{"compound": "bare CoSi2(111), ending in a Si-Co-Si trilayer", "system": "surface Co atom (bonded to 7 Si, and to Si of the adsorbate; 0.5 Å below the adsorbate-free surface's top heavy atom) beside reacted SiH2(NEt2)2 (split into C8H21N2Si (on Co and Si) and H (on Co)), coverage 0.91 per nm²", "method": "r2SCAN+rVV10", "remark": "other products may be lower", "shortest Co–Si bond length [Å]": 2.28, "max. Co-Si bond distance [Å]": 2.39, "Co–Si(ads) bond length [Å]": 2.17}